1. Ga1 N1, Ti replacing Ga (TiGa), charge 0, spin 1/2, about Cs symmetry, nucleus: Ga with 4 N at 1.94 to 1.96 Å, 3.16 Å from the atom with the most spin, mean of 2 alike: DFT-HSE06 (remark: the isotropic part lacks core polarization) ⁶⁹Ga principal hyperfine coupling constant (smallest in magnitude) 60.5 MHz, middle principal value of A(⁶⁹Ga) by magnitude 61.1 MHz, ⁶⁹Ga principal hyperfine coupling constant (largest in magnitude) 66.7 MHz
2. Ga1 In1 O4 Zn1 in P2/m, N–Li complex (NO–LiZn), Ga and Zn ordered in rows, charge +1, spin 1/2, on the O site with 2 Ga and 2 Zn at a mean 2.03 Å, about C1 symmetry, nucleus: Ga with 4 O at 1.87 to 2.06 Å and 1 N at 2.10 Å, 2.1 Å from the atom with the most spin: DFT-HSE06 (remark: this charge is never the stable one; the isotropic part lacks core polarization) ⁶⁹Ga principal hyperfine coupling constant (smallest in magnitude) -3.15 MHz, middle principal value of A(⁶⁹Ga) by magnitude -4.62 MHz, ⁶⁹Ga principal hyperfine coupling constant (largest in magnitude) 19.8 MHz
3. β-Ga2O3, Cr replacing Ga (CrGa), charge 0, spin 3/2, on the Ga site with 6 O at a mean 2.00 Å, about Cs symmetry, nucleus: Ga with 4 O at 1.83 to 1.87 Å, 3.41 Å from the atom with the most spin, mean of 2 alike: DFT-HSE06 (remark: the isotropic part lacks core polarization) ⁶⁹Ga principal hyperfine coupling constant (smallest in magnitude) 5.65 MHz, middle principal value of A(⁶⁹Ga) by magnitude 5.71 MHz, ⁶⁹Ga principal hyperfine coupling constant (largest in magnitude) 7.62 MHz
4. As1 Ga1, As antisite on the Ga site (AsGa), charge +1, spin 1/2, about Td symmetry, nucleus: Ga with 4 As at 2.45 to 2.46 Å, 4.7 Å from the atom with the most spin, mean of 6 alike: DFT-HSE06 (remark: the isotropic part lacks core polarization) ⁶⁹Ga principal hyperfine coupling constant (smallest in magnitude) 1.72 MHz, middle principal value of A(⁶⁹Ga) by magnitude 1.73 MHz, ⁶⁹Ga principal hyperfine coupling constant (largest in magnitude) 2.00 MHz